| Crystal | Space group | System | Functional | Remark | Result |
|---|---|---|---|---|---|
| Ag2In2GeSe6 | Cc | Bi substituting for Ge, 1 in 4 | HSE06 | - | ΔE_sub 1.82 eV |
| GeBi4Te7 | P-3m1 | Au substituting for Bi (site 2 of 2), 1 in 12 | r2SCAN+rVV10 | doubtful: the cells may differ in a second way, such as a distortion that only some of them made, so their differences needn't come from the stated change | ⟨d⟩ from the doped site to its 6 NNs 2.947 angstrom |
| Ta6Mo5Co(001) surface | Immm | 6.7 Å film | PBEsol | - | electronic DOS in a window of about ±0.2 eV centered on the Fermi energy 1.077 states/eV per atom; spin polarization near the Fermi level -1.13 %; maximum atom-resolved spin moment 0.877 Bohr magnetons |
| HfVPd3Te10 | P1 | neutral Te vacancy (site 5 of 10), 30-atom cell, from the pure elements | HSE06 | doubtful: it includes the strain energy of another functional's geometry | defect formation enthalpy ΔH_f 1.37 eV |
| CsO3Cl(11-20) surface | R3m | 6.3 Å film | HSE06@PBE | - | ionisation energy 7.34 eV |
| NiAgAl2 | P4/mmm | - | r2SCAN | - | calculated electronic band gap 0.00 eV |
| NiBi2F8 | C2/m | - | PBEsol+DMFT | not the ground state | largest long-lived d-shell local moment in the paramagnetic state 1.945 Bohr magnetons; max. instantaneous d moment 1.960 Bohr magnetons |
| Cd2In2O5(11-20) surface | R3m | 3.5 Å film | HSEsol+SOC | - | calculated direct gap E_g,dir 2.205 eV |
| Sc2S2Se | Immm | (100) surface, 7.4 Å film | PBEsol | - | ionisation energy 5.12 eV |
| CuAsF5 | C2/c | sheet, 2 layers | rVV10 | not the ground state | cleavage energy 0.45 J m-2 |
| HfTiPdCu | P4mm | - | HSE06 | doubtful | mean carrier speed at the Fermi energy 5.597 10⁵ m/s |
| WIr3 | - | film, in (100) orientation,, about 9 Å thick ({0001} on the underlying hexagonal axes), with Co for the outermost Ir | HISS | - | calculated electronic band gap 0.00 eV |